First-principles data

PW6B95-D3(BJ)//ωB97X-D3(BJ) predicts that the encounter complex of WCl5 and CH3CH(CH3)OH in the gas-phase protolysis yielding W(CH3CH(CH3)O)Cl4 and HCl (multiplicity = 2) (remark: not checked against measurements; strong spin-orbit coupling is left out) has a 298 K enthalpy referenced to the isolated reactants of -88.2 kJ mol⁻¹. PBE0-D3(BJ)//ωB97X-D3(BJ) gives the pre-reactive complex for gas-phase ligand exchange between ScCl3 and Zn(C2H5)2 to form Sc(C2H5)Cl2 and Zn(C2H5)Cl (multiplicity = 1) (remark: not checked against measurements) a 298 K enthalpy referenced to the isolated reactants of -120.7 kJ mol⁻¹. r2SCAN-D4//ωB97X-D3(BJ) predicts that the product complex of the gas-phase reaction Al(CH3CH(CH3)O)(CH3)2 + SiCl(OSiH3)3 → Al(CH3)2Cl + Si(OSiH3)3(OCH(CH3)2) (singlet; second reactant: a molecular model of a chloride; surface modeled: silica) (remark: not checked against measurements) has a 298 K enthalpy referenced to the isolated reactants of -145.8 kJ mol⁻¹. ωB97M-V//ωB97X-D3(BJ) gives an intermediate of the gas-phase ligand exchange MoOF4 + AlI3 → MoOF3I + AlFI2 (singlet, with both the old and the new bonds, off the path) (remark: not checked against measurements) a 298 K enthalpy referenced to the isolated reactants of -85.0 kJ mol⁻¹. PW6B95-D3(BJ)//ωB97X-D3(BJ) gives the pre-reactive complex for gas-phase ligand exchange between AlF3 and SiH2Cl2 to form AlClF2 and SiH2ClF (multiplicity = 1) (remark: not checked against measurements) a 298 K enthalpy referenced to the isolated reactants of -60.3 kJ mol⁻¹. r2SCAN-D4//ωB97X-D3(BJ) gives the prereaction complex for the addition MoOCl4(g) + BH3(g) → MoH(BH2O)Cl4(g) (multiplicity = 1) (remark: not checked against measurements) a 298 K enthalpy referenced to the isolated reactants of -42.7 kJ mol⁻¹. PW6B95-D3(BJ)//ωB97X-D3(BJ) predicts that an intermediate species in the vapor-phase ligand exchange of TaCl5 with AlI3 producing TaCl4I and AlClI2 (spin multiplicity 1, containing both the breaking and the forming bonds) (remark: not checked against measurements) has a 298 K enthalpy referenced to the isolated reactants of -93.5 kJ mol⁻¹. r2SCAN-D4//ωB97X-D3(BJ) gives the reactant complex of the gas-phase oxidative addition Ni(PF3)3 + SiH2Cl2 → Ni(SiH2Cl)Cl(PF3)3 (singlet) (remark: not checked against measurements) a 298 K enthalpy referenced to the isolated reactants of -89.4 kJ mol⁻¹. PW6B95-D3(BJ)//ωB97X-D3(BJ) predicts that the reactant complex of the gas-phase protolysis Si(CH3)3(N(CH3)2) + HCOOH → Si(CH3)3(OCHO) + HN(CH3)2 (multiplicity = 1) (remark: not checked against measurements) has a 298 K enthalpy referenced to the isolated reactants of -44.2 kJ mol⁻¹. PBE0-D3(BJ)//ωB97X-D3(BJ) gives the product complex of the gas-phase ligand exchange MoO2Cl2 + AlH(CH3)2 → MoH(O)2Cl + Al(CH3)2Cl (singlet) (remark: not checked against measurements) a 298 K enthalpy referenced to the isolated reactants of -153.9 kJ mol⁻¹. PW6B95-D3(BJ)//ωB97X-D3(BJ) gives the reactant complex of the gas-phase reaction Zr(N(CH3)2)4 + HOSiH2OSiH2OH → Zr(OSiH2OSiH2OH)(N(CH3)2)3 + HN(CH3)2 (singlet; second reactant: a molecular model of a pair of neighbouring silanols; surface modeled: silica) (remark: not checked against measurements) a 298 K enthalpy referenced to the isolated reactants of -89.6 kJ mol⁻¹. ωB97M-V//ωB97X-D3(BJ) gives the product complex of the gas-phase ligand exchange Ir(C2H4)2Cp + Al(CH3)3 → Ir(C2H4)2(CH3) + Al(CH3)2Cp (multiplicity = 1) (remark: not checked against measurements) a 298 K enthalpy referenced to the isolated reactants of 29.6 kJ mol⁻¹. PW6B95-D3(BJ)//ωB97X-D3(BJ) predicts that the reactant complex of the gas-phase reaction HfCpCl3 + B(OH)(OSiH3)2 → Hf(OB(OSiH3)2)CpCl2 + HCl (singlet; second reactant: a molecular model of boron's hydroxyl; surface modeled: silica) (remark: not checked against measurements) has a 298 K enthalpy referenced to the isolated reactants of -38.3 kJ mol⁻¹. PW6B95-D3(BJ)//ωB97X-D3(BJ) gives the product complex of the gas-phase ligand exchange CrO2Cl2 + Al(CH3)3 → CrO2(CH3)Cl + Al(CH3)2Cl (singlet) (remark: not checked against measurements) a 298 K enthalpy referenced to the isolated reactants of -159.3 kJ mol⁻¹. PBE0-D3(BJ)//ωB97X-D3(BJ) predicts that the product complex (PC) for the ligand exchange Al(CH3)2Cl(g) + Zn(C2H5)2(g) → Al(C2H5)(CH3)2(g) + Zn(C2H5)Cl(g) (multiplicity = 1) (remark: not checked against measurements) has a 298 K enthalpy referenced to the isolated reactants of -71.4 kJ mol⁻¹. r2SCAN-D4//ωB97X-D3(BJ) predicts that an intermediate species in the vapor-phase ligand exchange of AlCl3 with BH3 producing AlHCl2 and BH2Cl (spin multiplicity 1, containing both the breaking and the forming bonds) (remark: not checked against measurements) has a 298 K enthalpy referenced to the isolated reactants of -89.9 kJ mol⁻¹. r2SCAN-D4//ωB97X-D3(BJ) gives the prereactive complex in the gas-phase abstraction reaction of WOCl4 with SiCl3 forming WOCl3 and SiCl4 (multiplicity = 2) (remark: not checked against measurements; strong spin-orbit coupling is left out) a 298 K enthalpy referenced to the isolated reactants of -24.3 kJ mol⁻¹. r2SCAN-D4//ωB97X-D3(BJ) predicts that the reactant complex of the gas-phase abstraction PtCl2(CO)2 + SiCl3 → PtCl(CO)2 + SiCl4 (doublet) (remark: not checked against measurements; strong spin-orbit coupling is left out) has a 298 K enthalpy referenced to the isolated reactants of -60.5 kJ mol⁻¹. PBE0-D3(BJ)//ωB97X-D3(BJ) gives the reactant complex of the gas-phase oxidative addition NbCp(CO)3 + HCl → NbHCpCl(CO)3 (singlet) (remark: not checked against measurements) a 298 K enthalpy referenced to the isolated reactants of -54.1 kJ mol⁻¹. PW6B95-D3(BJ)//ωB97X-D3(BJ) predicts that the product complex of the gas-phase protolysis Mo(N(CH3)2)4 + CH3OH → Mo(N(CH3)2)3(CH3O) + HN(CH3)2 (multiplicity = 1) (remark: not checked against measurements) has a 298 K enthalpy referenced to the isolated reactants of -53.4 kJ mol⁻¹. PW6B95-D3(BJ)//ωB97X-D3(BJ) gives the precomplex for the vapor-phase conversion of WCl5 and SiF(OH)(OSiH3)2 into W(OSiF(OSiH3)2)Cl4 and HCl (doublet; second reactant: a molecular model of a silanol beside a fluoride; surface modeled: silica) (remark: not checked against measurements; strong spin-orbit coupling is left out) a 298 K enthalpy referenced to the isolated reactants of -84.2 kJ mol⁻¹. ωB97M-V//ωB97X-D3(BJ) predicts that the product complex of the gas-phase ligand exchange IrF6 + SiH3N(CH3)2 → Ir(N(CH3)2)F5 + SiH3F (quartet state) (remark: not checked against measurements; strong spin-orbit coupling is left out) has a 298 K enthalpy referenced to the isolated reactants of -267.3 kJ mol⁻¹. ωB97M-V//ωB97X-D3(BJ) gives the gas-phase pre-insertion complex of WCl5 and SiCl2 leading to W(SiCl3)Cl4 (multiplicity = 2) (remark: not checked against measurements; strong spin-orbit coupling is left out) a 298 K enthalpy referenced to the isolated reactants of -55.9 kJ mol⁻¹. PW6B95-D3(BJ)//ωB97X-D3(BJ) predicts that the reactant complex of the gas-phase reaction HfCpCl3 + SiH3NHSiH3 → Hf(N(SiH3)2)Cl3 + CpH (singlet; second reactant: a molecular model of an imide bridge; surface modeled: silicon nitride) (remark: not checked against measurements) has a 298 K enthalpy referenced to the isolated reactants of -46.2 kJ mol⁻¹. r2SCAN-D4//ωB97X-D3(BJ) predicts that the product complex of the gas-phase silylation RhCl(PF3)2 + Si2H6 → Rh(SiH3)(PF3)2 + SiH3Cl (singlet) (remark: not checked against measurements) has a 298 K enthalpy referenced to the isolated reactants of -140.9 kJ mol⁻¹. r2SCAN-D4//ωB97X-D3(BJ) gives an intermediate of the gas-phase ligand exchange Ni(CH2CHCH2)Cp + BH3 → NiHCp + BH2CH2CHCH2 (spin multiplicity 1, containing both the breaking and the forming bonds) (remark: not checked against measurements) a 298 K enthalpy referenced to the isolated reactants of -95.1 kJ mol⁻¹. r2SCAN-D4//ωB97X-D3(BJ) gives the pre-reactive complex for gas-phase ligand exchange between Nb(CH3)3Cl2 and AlH3 to form NbH(CH3)3Cl and AlH2Cl (multiplicity = 1) (remark: not checked against measurements) a 298 K enthalpy referenced to the isolated reactants of -69.8 kJ mol⁻¹. ωB97M-V//ωB97X-D3(BJ) gives the pre-reactive complex for gas-phase ligand exchange between RuF5 and SiH2Cl2 to form RuHF4 and SiHCl2F (quartet state) (remark: not checked against measurements) a 298 K enthalpy referenced to the isolated reactants of -85.7 kJ mol⁻¹. ωB97M-V//ωB97X-D3(BJ) predicts that the reactant complex of the gas-phase protolysis Ga(C2H5)3 + N2H4 → Ga(NH2NH)(C2H5)2 + C2H6 (singlet) (remark: not checked against measurements) has a 298 K enthalpy referenced to the isolated reactants of -78.9 kJ mol⁻¹. ωB97M-V//ωB97X-D3(BJ) (ωB97X-V for some structures) predicts that an intermediate species in the vapor-phase ligand exchange of MoCl4 with Al(CH3)3 producing Mo(CH3)Cl3 and Al(CH3)2Cl (triplet electronic state, with both the bonds the reaction breaks and those it forms) (remark: not checked against measurements) has a 298 K enthalpy referenced to the isolated reactants of -85.6 kJ mol⁻¹. PW6B95-D3(BJ)//ωB97X-D3(BJ) gives the reactant complex of the gas-phase oxidative addition RhCp(CO) + CH3OH → RhH(CH3O)Cp(CO) (multiplicity = 1) (remark: not checked against measurements) a 298 K enthalpy referenced to the isolated reactants of -77.7 kJ mol⁻¹. r2SCAN-D4//ωB97X-D3(BJ) gives the reactant complex of the gas-phase abstraction Ir(MeCp)(chd) + Cl → Ir(cyclo[C(CH2)CHCHCHCH])(chd) + HCl (doublet; chd: 1,3-cyclohexadiene) (remark: not checked against measurements) a 298 K enthalpy referenced to the isolated reactants of -145.9 kJ mol⁻¹.